formula & space group & functional & result \\
\hline
Cs$_{2}$Zn$_{2}$Si$_{8}$O$_{19}$ & C2 & r2SCAN & principal EFG component V$_{zz}$ at the Cs site 4.84 ×10²¹ V/m²; quadrupole asymmetry parameter for cesium 0.31; magnitude of C$_{Q}$(Cs) 0.401 MHz; frequency of the uppermost Cs NQR line 0.085 MHz; principal EFG component V$_{zz}$ at the Zn site -5.13 ×10²¹ V/m²; quadrupole asymmetry parameter for zinc 0.73 \\
K$_{3}$PaGe$_{2}$Te$_{6}$ & C2/m & r2SCAN+rVV10 & energy above the convex hull 20 meV/atom; energy of cohesion 3.56 eV atom⁻¹; mass density 5.14 g/cm³; formation energy E$_{f}$ calculated with spin–orbit coupling (SOC) -0.835 eV atom⁻¹ \\
tetradymite-type Hf$_{2}$PTe$_{2}$ & - & r2SCAN+rVV10 & lightness (L*) 66; CIELAB red-green coordinate a* -2; CIELAB b* (+ yellow, − blue) -6; C* 6 \\
Sm3BiO7 & Cmcm & r2SCAN & atomic volume 14.7 A^3/atom \\
Li$_{2}$FeV(P$_{2}$O$_{7}$)$_{2}$ & P1 & r2SCAN+U & Fe atomic magnetic moment μ(Fe) 4.05 μ_B; V atomic magnetic moment μ(V) -1.55 μ_B \\
yttrium gold selenide Y$_{6}$Au$_{2}$Se & P2$_{1}$/c & r2SCAN & atomic volume 28.0 A^3/atom \\
titanium platinum nitride Ti$_{3}$PtN & Cmcm & r2SCAN & volume-normalised absorption cross-section of a small spherical particle in water over 400–700 nm 16 μm²/μm³; volume-normalised absorption cross-section of a small spherical particle in water over 700–1350 nm 4.6 μm²/μm³ \\
Li$_{2}$Cd(CO$_{3}$)$_{2}$ & R-3 & r2SCAN+rVV10 & avg. Bader charge (Li) 0.91 e; avg. Bader charge (Cd) 1.42 e; avg. Bader charge (C) 2.36 e; avg. Bader charge (O) -1.33 e \\
erbium rhodium silicide Er$_{2}$Rh$_{3}$Si & R-3m & r2SCAN & atomic volume 16.8 A^3/atom \\
Sc2ZrTiO & P4/mmm & r2SCAN & atomic volume 17.6 A^3/atom \\
indium germanide In$_{5}$Ge & Cmmm & r2SCAN & DOS at E$_{F}$ 0.44 per eV per atom \\
potassium nickel vanadium sulfide K$_{2}$NiVS$_{4}$ & Fddd & r2SCAN+rVV10 & formation energy from the elements -1.17 eV atom⁻¹ \\
BaZnBe$_{2}$(BO$_{3}$)$_{2}$F$_{2}$ & P-3 & r2SCAN & magnitude of C$_{Q}$(O) 3.59 MHz; frequency of the uppermost O NQR line 0.950 MHz; principal EFG component V$_{zz}$ at the F site 4.70 ×10²¹ V/m²; quadrupole asymmetry parameter for fluorine 0.00 \\
Ba-Ca-Au compound BaCaAu$_{2}$ & P4/mmm & r2SCAN & stiffness coefficient c$_{11}$ 64.3 GPa; stiffness coefficient c$_{12}$ 32.2 GPa; stiffness coefficient c$_{13}$ 31.9 GPa; stiffness coefficient c$_{33}$ 80.3 GPa; stiffness coefficient c$_{44}$ 15.2 GPa; stiffness coefficient c$_{66}$ 23.7 GPa \\
FrTl4Br5 & Immm & r2SCAN+rVV10 & electron m* (∥ a) 0.40 m₀; electron effective mass along the b axis 0.42 m₀; electron mass parallel to the c-axis 0.80 m₀ \\
RhPtSb4 & P21/c & r2SCAN & Rh–Sb nearest-neighbor distance 2.64 angstrom; Pt–Sb nearest-neighbor distance 2.70 angstrom \\